Q: What does DFT (r2SCAN) give for Brᵢ in Ni₂Al₃ (P3̄m1) (other low-energy configuration (not the ground-state site), Br next to 6 Al and 1 Ni, Ni host atoms pushed off lattice sites, d = 0.78 Å to nearest ideal Ni site)?
A: The Bader charge of Br is -1.13 e and the Bader volume of Br is 22.9 Å³.

Q: What does r2SCAN ΔSCF on r2SCAN+rVV10 geometries give for an F atom (bonded to C; F-C 1.36 Å; one of 4 alike) of intact adsorbed hexafluorobutadiene on clean monoclinic HfO₂(1̄11) surface (coverage 0.76 × 10¹⁴ cm⁻²) (remark: not checked against measurements; at best metastable, as a reacted form is lower)?
A: The core-level F 1s binding-energy shift (relative to F bonded to C in gaseous C4F6, a mean over 4 such atoms) is -2.14 eV, the initial-state part of the F 1s shift (relative to F bonded to C in gaseous C4F6, a mean over 4 such atoms) is -0.93 eV and the final-state (screening) part of the F 1s shift (relative to F bonded to C in gaseous C4F6, a mean over 4 such atoms) is -1.21 eV.